Calculated properties

formula, symmetry, theory, result
Hf3Co2Ga4, P-6, DFT-r2SCAN, resistivity–mean free path product along the worst axis 37.0 ×10⁻¹⁶ Ω m²
V12RhGa3, Pmmm, DFT-r2SCAN, resistivity–mean free path product along the worst axis 20.4 ×10⁻¹⁶ Ω m²
MgCoNi, Amm2, DFT-r2SCAN, resistivity–mean free path product along the worst axis 13.8 ×10⁻¹⁶ Ω m²; charge-current spin polarization Pj 58 %
CaAg8Te6, R-3, r2SCAN+rVV10, resistivity–mean free path product along the worst axis 32.6 ×10⁻¹⁶ Ω m²
La8P3SeS4, R-3m, r2SCAN+rVV10, resistivity–mean free path product along the worst axis 21.2 ×10⁻¹⁶ Ω m²
CaTiRuO6, P-3, DFT-r2SCAN, resistivity–mean free path product along the worst axis 90.5 ×10⁻¹⁶ Ω m²; charge-current spin polarization Pj 100 %
BaCa3Ag2, C2/m, DFT-r2SCAN, resistivity–mean free path product along the worst axis 34.2 ×10⁻¹⁶ Ω m²
Y2HfP3, I4/mmm, DFT-r2SCAN, resistivity–mean free path product along the worst axis 21.4 ×10⁻¹⁶ Ω m²
SrIrGa, P4/nmm, DFT-r2SCAN, resistivity–mean free path product along the worst axis 455 ×10⁻¹⁶ Ω m²
Cu2AgAu9, P4/mmm, DFT-r2SCAN, resistivity–mean free path product along the worst axis 10.7 ×10⁻¹⁶ Ω m²
Yb3GeO, Pnma, DFT-r2SCAN, resistivity–mean free path product along the worst axis 140 ×10⁻¹⁶ Ω m²
La3Cu2Zn7, R-3m, DFT-r2SCAN, resistivity–mean free path product along the worst axis 16.1 ×10⁻¹⁶ Ω m²